According to ωB97M-V/SMD//B3LYP-D4, the aqueous cleavage of the Hf-O bond of Hf(OH)3-OHf(OH)3 (a cluster model of HfO2) by HF (no further explicit waters, etchant at 1 mol/L, a path on which the metal first binds the new group) (remark: this method missed its lab check; the change with temperature is unreliable; the metal has fewer neighbors than in many solids, so may react far more easily than its film; the metal may hold too few waters; ωB97M-V's barriers on metals are below measured ones; forms with a further bridge, which can be much lower, were left out) has an overall free-energy barrier ΔG‡ (80 °C, largest climb from the reactants or any earlier minimum) of 69.6 kJ/mol and a log10 of the per-bond transition state theory rate in s⁻¹ at 80 °C in 1 M etchant of 2.6.
According to ωB97M-V/SMD//B3LYP-D4, Si-Si bond breaking in SiHF-Si by OH⁻/N(CH<sub>3</sub>)<sub>4</sub>⁺ in water, edge site, ten-atom Si cage with H termination, (100)-face cluster model (associative reaction path, 1 M etchant as a preformed complex, 3 added explicit waters) (remark: this method missed its lab check; the change with temperature is unreliable; rough, as its top isn't a saddle) has an overall free-energy barrier ΔG‡ (80 °C, largest climb from the reactants or any earlier minimum) of 34.1 kJ/mol and a log10(k<sub>Eyring</sub>/s⁻¹) per bond at 80 °C with 1 mol/L pre-associated etchant of 7.8.
According to ωB97M-V/SMD//B3LYP-D4, the aqueous cleavage of the Si-O bond of Si(OH)2F-OH by F⁻ with NH4⁺ (associative reaction path, 1 M etchant as a preformed complex, 3 added explicit waters) (remark: this method missed its lab check; the change with temperature is unreliable) has an overall free-energy barrier ΔG‡ (80 °C, largest climb from the reactants or any earlier minimum) of 57.4 kJ/mol and a log10(k<sub>Eyring</sub>/s⁻¹) per bond at 80 °C with 1 mol/L pre-associated etchant of 4.4.
At the ωB97M-V/SMD//B3LYP-D4 level, H<sub>2</sub>O<sub>2</sub> oxidation of the Si-Si bond in SiH<sub>3</sub>-SiH<sub>3</sub>, a cluster model of silicon, in water (without additional explicit water molecules, one-step (concerted) oxidation, etchant at 1 M) (remark: this method missed its lab check; the change with temperature is unreliable) shows an overall free-energy barrier ΔG‡ (80 °C, largest climb from the reactants or any earlier minimum) of 167.2 kJ/mol and a log10 of the per-bond transition state theory rate in s⁻¹ at 80 °C in 1 M etchant of -11.9.
At the ωB97M-V/SMD//B3LYP-D4 level, Si-H bond cleavage in SiH(SiH<sub>3</sub>)<sub>2</sub>-H (Si cluster model) by aqueous F⁻ (etchant at 1 mol/L, no additional explicit waters, associative path) (remark: this method missed its lab check; the change with temperature is unreliable; rough, as its top isn't a saddle; with so few waters the barrier may be far off) shows an overall free-energy barrier ΔG‡ (80 °C, largest climb from the reactants or any earlier minimum) of 88.7 kJ/mol and a log10 of the per-bond transition state theory rate in s⁻¹ at 80 °C in 1 M etchant of -0.2.
According to ωB97M-V/SMD//B3LYP-D4, the rupture of the Hf–O linkage of HfF<sub>3</sub>–OSi(OH)<sub>3</sub> (a molecular model of hafnium silicate) on reaction with HCl in water (route starting with metal binding of the new group, in 1 M pre-associated etchant with 3 extra explicit solvent waters) (remark: this method missed its lab check; the change with temperature is unreliable; the metal has fewer neighbors than in many solids, so may react far more easily than its film; the metal may hold too few waters; ωB97M-V's barriers on metals are below measured ones; forms with a further bridge, which can be much lower, were left out) has an overall free-energy barrier ΔG‡ (80 °C, largest climb from the reactants or any earlier minimum) of 40.3 kJ/mol and a log10(k<sub>Eyring</sub>/s⁻¹) per bond at 80 °C with 1 mol/L pre-associated etchant of 6.9.
According to ωB97M-V/SMD//B3LYP-D4, aqueous-phase HCl attack cleaving the Ta–N linkage of the TaO(OH)<sub>2</sub>-NHTaO(OH)<sub>2</sub> cluster representing an oxidized tantalum nitride surface (route starting with metal binding of the new group, in 1 M pre-associated etchant with 3 extra explicit solvent waters) (remark: this method missed its lab check; the change with temperature is unreliable; the metal has fewer neighbors than in many solids, so may react far more easily than its film; the metal may hold too few waters; ωB97M-V's barriers on metals are below measured ones; forms with a further bridge, which can be much lower, were left out) has an overall free-energy barrier ΔG‡ (80 °C, largest climb from the reactants or any earlier minimum) of 46.0 kJ/mol and a log10(k<sub>Eyring</sub>/s⁻¹) per bond at 80 °C with 1 mol/L pre-associated etchant of 6.1.
According to ωB97M-V/SMD//B3LYP-D4, the aqueous cleavage of the Mo-O bond of MoO2(OH)-OMoO2OH (a cluster model of MoO3) by OH⁻ (3 further explicit waters, etchant at 1 mol/L, hydrolysis) (remark: this method missed its lab check; the change with temperature is unreliable; the metal has fewer neighbors than in many solids, so may react far more easily than its film; the metal may hold too few waters; ωB97M-V's barriers on metals are below measured ones; forms with a further bridge, which can be much lower, were left out) has an overall free-energy barrier ΔG‡ (80 °C, largest climb from the reactants or any earlier minimum) of 30.4 kJ/mol and a log10 of the per-bond transition state theory rate in s⁻¹ at 80 °C in 1 M etchant of 8.4.
According to ωB97M-V/SMD//B3LYP-D4, OH⁻-induced cleavage of the Si-C bond of Si(OH)<sub>3</sub>-CH<sub>2</sub>F in water (cluster model of an as-deposited or plasma-treated low-k film) (extra explicit waters: 3, etchant: 1 M, mechanism: associative) (remark: this method missed its lab check; the change with temperature is unreliable) has an overall free-energy barrier ΔG‡ (80 °C, largest climb from the reactants or any earlier minimum) of 100.6 kJ/mol and a log10 of the per-bond transition state theory rate in s⁻¹ at 80 °C in 1 M etchant of -2.0.
At the ωB97M-V/SMD//B3LYP-D4 level, the aqueous H<sub>2</sub>O<sub>2</sub> etch step on an oxidized Hf nitride surface (cluster HfF<sub>3</sub>-NHHf(OH)<sub>3</sub>, Hf-N bond broken, O-O bond kept) (3 additional explicit waters, etchant concentration 1 mol/L, via initial coordination of the entering group to the metal) (remark: this method missed its lab check; the change with temperature is unreliable; the metal has fewer neighbors than in many solids, so may react far more easily than its film; the metal may hold too few waters; ωB97M-V's barriers on metals are below measured ones; forms with a further bridge, which can be much lower, were left out) shows an overall free-energy barrier ΔG‡ (80 °C, largest climb from the reactants or any earlier minimum) of 73.5 kJ/mol and a log10 of the per-bond transition state theory rate in s⁻¹ at 80 °C in 1 M etchant of 2.0.
At the ωB97M-V/SMD//B3LYP-D4 level, the aqueous cleavage of the Ge-N bond of GeF3-NH2 (a cluster model of the oxidised surface of a nitride of Ge) by H2O2 (keeping its O-O bond) (3 further explicit waters, etchant at 1 mol/L, associative path) (remark: this method missed its lab check; the change with temperature is unreliable) shows an overall free-energy barrier ΔG‡ (80 °C, largest climb from the reactants or any earlier minimum) of 86.5 kJ/mol and a log10 of the per-bond transition state theory rate in s⁻¹ at 80 °C in 1 M etchant of 0.1.
At the ωB97M-V/SMD//B3LYP-D4 level, the reaction of Si(OSiH<sub>3</sub>)<sub>3</sub>–OSiH<sub>3</sub> (model compound for SiO<sub>2</sub>) with H<sub>3</sub>PO<sub>4</sub> and the H<sub>3</sub>O⁺ ion that cleaves the Si–O linkage in water (associative reaction path, 1 M etchant as a preformed complex, 3 added explicit waters) (remark: this method missed its lab check; the change with temperature is unreliable) shows an overall free-energy barrier ΔG‡ (80 °C, largest climb from the reactants or any earlier minimum) of 94.0 kJ/mol, a log10(k<sub>Eyring</sub>/s⁻¹) per bond at 80 °C with 1 mol/L pre-associated etchant of -1.0, an overall free-energy barrier ΔG‡ (160 °C, largest climb from the reactants or any earlier minimum) of 112.5 kJ/mol and a log10(k<sub>Eyring</sub>/s⁻¹) per bond at 160 °C with 1 mol/L pre-associated etchant of -0.6.
At the ωB97M-V/SMD//B3LYP-D4 level, the aqueous cleavage of the Si-B bond of SiH2(OH)-BH3⁻ (a cluster model of boron-doped silicon) by OH⁻ with N(CH3)4⁺ (reactants plus 3 explicit H2O, preformed etchant complex conc. 1 M, direct non-adduct route) (remark: this method missed its lab check; the change with temperature is unreliable) shows an overall free-energy barrier ΔG‡ (80 °C, largest climb from the reactants or any earlier minimum) of 151.7 kJ/mol and a log10(k<sub>Eyring</sub>/s⁻¹) per bond at 80 °C with 1 mol/L pre-associated etchant of -9.6.
According to ωB97M-V/SMD//B3LYP-D4, zirconium–oxygen bond rupture by H<sub>2</sub>O<sub>2</sub> in water, with the oxygen–oxygen bond preserved, for the Zr(OH)<sub>3</sub>–OSi(OH)<sub>3</sub> cluster representing zirconium silicate (3 additional explicit waters, etchant concentration 1 mol/L, via initial coordination of the entering group to the metal) (remark: this method missed its lab check; the change with temperature is unreliable; the metal has fewer neighbors than in many solids, so may react far more easily than its film; the metal may hold too few waters; ωB97M-V's barriers on metals are below measured ones; forms with a further bridge, which can be much lower, were left out) has an overall free-energy barrier ΔG‡ (80 °C, largest climb from the reactants or any earlier minimum) of 58.4 kJ/mol and a log10 of the per-bond transition state theory rate in s⁻¹ at 80 °C in 1 M etchant of 4.2.
According to ωB97M-V/SMD//B3LYP-D4, the oxidation of the Si–Ge bond in SiGe (modeled as a Si(GeH<sub>3</sub>)<sub>3</sub>-GeH<sub>3</sub> cluster) by H<sub>2</sub>O<sub>2</sub> together with F⁻ in aqueous solution (3 extra waters included explicitly, relative to the preassociated etchant at 1 M, multistep oxidation path) (remark: this method missed its lab check; the change with temperature is unreliable; ωB97M-V's barriers for Ge and SiGe are far above those from measured etch rates) has an overall free-energy barrier ΔG‡ (80 °C, largest climb from the reactants or any earlier minimum) of 127.5 kJ/mol and a log10(k<sub>Eyring</sub>/s⁻¹) per bond at 80 °C with 1 mol/L pre-associated etchant of -6.0.
According to ωB97M-V/SMD//B3LYP-D4, the aqueous-phase F⁻ attack that cleaves the Si–N bond of the SiN_x model cluster SiF<sub>3</sub>-N(SiH<sub>3</sub>)<sub>2</sub> (1 extra explicit H2O, 1 M etchant, associative mechanism) (remark: this method missed its lab check; the change with temperature is unreliable; with so few waters the barrier may be far off; ωB97M-V's Si-N barriers are far below those from measured etch rates) has an overall free-energy barrier ΔG‡ (80 °C, largest climb from the reactants or any earlier minimum) of 75.6 kJ/mol and a log10 of the per-bond transition state theory rate in s⁻¹ at 80 °C in 1 M etchant of 1.7.